{"compound": "KLiSn2Te3", "space_group": "P63/mmc, hexagonal", "method": "r2SCANh", "computed min. direct gap [eV]": 1.66, "computed band-gap energy (incl. SOC) [eV]": 1.30, "ρ [g/cm³]": 4.82, "decomposition energy ΔEd (compound minus competing phases) [meV/atom]": 51}
{"compound": "Ga3AsS3", "space_group": "Cm", "method": "r2SCAN+rVV10", "formation energy [eV/atom]": -0.7}
{"compound": "La3Sn", "space_group": "Pm-3m, cubic", "method": "r2SCAN+rVV10", "remark": "the magnetic order is undecided", "maximum local moment m_max [μB]": 0.13, "magnetisation μ0M [T]": 0.06, "magnitude of the spin polarization at the Fermi level [%]": 8, "ferromagnetic stabilization energy relative to the lowest competing magnetic order [meV per magnetic atom]": 1}
{"compound": "HfMgS3", "space_group": "R3c, rhombohedral", "method": "an optimally tuned hybrid (PBE-based)", "tuned fraction of short-range exact exchange [%]": 30.2, "Wannier function spread (tuning orbital) [Å²]": 2.25}
{"compound": "Cu3Gd2Mn2Ni5(221) slab", "space_group": "Cmcm, orthorhombic", "method": "r²SCAN", "specific surface energy [J/m²]": 1.8}
{"compound": "Lu2Mn2O7", "space_group": "Fd-3m", "method": "r2SCAN+U", "formation energy [eV/atom]": -2.9}
{"compound": "Re7Os2Pt", "space_group": "Amm2", "method": "r²SCAN", "computed E_gap [eV]": 0.0}
{"compound": "rock-salt scandium monosulphide(100) slab", "method": "r²SCAN", "work function φ [eV]": 2.7}
{"compound": "BiNiO6PbV", "space_group": "R3, rhombohedral", "method": "r2SCAN+U", "computed min. direct gap [eV]": 1.44}
{"compound": "double perovskite tricalcium tungstate(11-1) slab", "method": "r²SCAN", "specific surface energy [J/m²]": 1.2}
{"compound": "Hf3O8Zr", "space_group": "P-42m, tetragonal", "method": "PBEsol", "remark": "without LO-TO splitting", "top zone-centre optical mode [cm⁻¹]": 711}
{"compound": "ferrous molybdate", "space_group": "P-1, triclinic", "method": "r2SCAN+U", "formation energy [eV/atom]": -1.9, "observed": "FeMoO4 (phase not stated): formation enthalpy = -1075 kJ/mol, or -1.8569 eV/atom (298 K)"}
{"compound": "AsBeLi", "space_group": "P4/nmm, tetragonal", "method": "r²SCAN", "computed E_gap [eV]": 1.4}
{"compound": "As23B23BeTe", "space_group": "P3m1, trigonal", "method": "r2SCAN+rVV10", "incompressibility [GPa]": 137}
{"compound": "In4SnTe4", "space_group": "I-4, tetragonal", "method": "r2SCAN+rVV10", "formation energy [eV/atom]": -0.4}
{"compound": "Cl6PdTe2", "space_group": "P-1, triclinic", "method": "r2SCAN+rVV10", "formation energy [eV/atom]": -0.7}